beta1-AlCu3, +2.4% biaxial strain in (001), no Poisson relaxation
functional: PET-OMat-S (machine-learned potential)
strain energy per atom: 11.10 meV atom⁻¹
avg. in-plane stress (+ = tension): 5.663 GPa

fluorite CaF2, biaxial ε∥ = +1.5%, (001) plane
functional: DFT (PBEsol)
strain energy per atom: 2.862 meV atom⁻¹
avg. in-plane stress (+ = tension): 2.672 GPa

rhombohedral ZnGeN2 (space group R-3m), -3.6% biaxial strain in (0001), no Poisson relaxation
functional: DFT (PBE)
strain energy per atom: 44.21 meV atom⁻¹
avg. in-plane stress (+ = tension): -21.59 GPa

delafossite RhCuO2 (space group R-3m), +1.6% biaxial strain in (0001), no Poisson relaxation
functional: DFT (r2SCAN)
strain energy per atom: 5.739 meV atom⁻¹
avg. in-plane stress (+ = tension): 5.175 GPa